DFT-r2SCAN run on NdCuIn (P-62m) finished: volume = 22.5 Å³ per atom
DFT-HSE06 run on sulvanite Cu3NbTe4 (P-43m) finished: calculated least direct gap = 2.03 eV, calculated band gap with spin-orbit coupling = 1.46 eV
r2SCANh run on Sr16CrGe15O48 (Fm-3m) (remark: the magnetic order is undecided) finished: largest atomic moment = 1.68 μB, magnetisation = 0.03 T
DFT-r2SCAN run on Cu2P7 (11-2) surface (C2/m) finished: surface energy = 0.61 J/m²